Computed values

Within r2SCAN, cubic Ga16Os7Zr6 (No. 225) is found to have a CIELAB lightness of 80, a redness (a*) of -4, a b* (CIELAB color) of 12 and a C* (CIELAB color) of 13.

Within r2SCAN, orthorhombic PtRhRuTi (No. 47) is found to have a CIELAB lightness of 85, a redness (a*) of -1, a b* (CIELAB color) of -1 and a C* (CIELAB color) of 2.

monoclinic Au2Zn5 (No. 15) was studied in r2SCAN, where its CIELAB lightness equals 88, its redness (a*) equals 3, its b* (CIELAB color) equals 4 and its C* (CIELAB color) equals 5.

Within r²SCAN+rVV10, cubic Ca2FSr (No. 227) is found to have a CIELAB lightness of 80, a redness (a*) of -3, a b* (CIELAB color) of 11 and a C* (CIELAB color) of 11.

Y2ScPd2 (P4/mbm) was studied in r2SCAN, where its CIELAB lightness equals 79, its redness (a*) equals -3, its b* (CIELAB color) equals 13 and its C* (CIELAB color) equals 14.

Within r2SCAN, Nd2AuP2O (C2/m) is found to have a CIELAB lightness of 67, a redness (a*) of -3, a b* (CIELAB color) of 0.00 and a C* (CIELAB color) of 3.

tetragonal CInMgY2 (No. 123) was studied in r2SCAN, where its CIELAB lightness equals 70, its redness (a*) equals 1, its b* (CIELAB color) equals -2 and its C* (CIELAB color) equals 2.

rhombohedral Ag3AlSc3Se8 (No. 166) was studied in r2SCAN, where its CIELAB lightness equals 60, its redness (a*) equals -4, its b* (CIELAB color) equals 0.00 and its C* (CIELAB color) equals 4.

MgNi2Bi4 (Cmcm) was studied in r²SCAN+rVV10, where its CIELAB lightness equals 78, its redness (a*) equals -2, its b* (CIELAB color) equals 1 and its C* (CIELAB color) equals 2.

Within r2SCAN, trigonal AlGa4Zn7 (No. 164) is found to have a CIELAB lightness of 93, a redness (a*) of 2, a b* (CIELAB color) of -1 and a C* (CIELAB color) of 2.

Within r2SCAN, trigonal As2CaNi2Y (No. 164) is found to have a CIELAB lightness of 72, a redness (a*) of -12, a b* (CIELAB color) of 13 and a C* (CIELAB color) of 18.

Within r2SCAN, Sc2ZnIn5 (Amm2) is found to have a CIELAB lightness of 85, a redness (a*) of 0.00, a b* (CIELAB color) of 6 and a C* (CIELAB color) of 6.